{"formula": "Al6GaInB4As12", "sg": "P1", "xc": "PBEsol", "remark": "doubtful: it includes the strain energy of another functional's geometry", "mixing enthalpy with respect to Cm GaAl3B2As6 and Cm InAl3B2As6 [meV per atom]": 1.031}